- W₃MoS₂Se₆ in Pm: GFN1-xTB (tight binding) (remark: doubtful) electron effective mass m* 0.74 mₑ
- HfTi₂TaSi₄ in Pmmm: PET-OMAD-S (machine-learned potential) E_form -0.50 eV per atom
- HfZrNi2Si4 in Pm, +3% biaxial strain in the (001) plane: PET-OMat-S (machine-learned potential) energy relative to the unstrained structure 16.16 meV/atom, avg. in-plane stress (+ = tension) 5.776 GPa
- CdMg₂CuO₄ in Pm: PBEsol ρ_calc 4.710 g/cm^3, ⟨dNN⟩ 1.984 Å, lattice parameter a 5.155 Å, b 3.339 Å, lattice parameter c 5.911 Å, angle β between the conventional lattice vectors a and c 91.05 degrees